Calculated properties

OH-terminated α-cristobalite SiO2(101) bearing 4.9 single Si–OH groups per square nanometer, O atom (in Cl2HHfO2; bonded to H, O and Hf) of the adsorbed product of the step O-HfCl3* + H2O2 → O-HfCl2(OOH)* + HCl (earlier: HfCl4 binds at O-H and loses Cl as HCl), coverage 0.61 per nm²; r²SCAN+rVV10 (remark: the product may have lower forms); O–H bond length: 0.97 Å; bonded O–O distance: 1.48 Å; O–Hf bond length: 2.26 Å; z coordinate relative to the highest non-hydrogen atom of the slab without adsorbate: 2.4 Å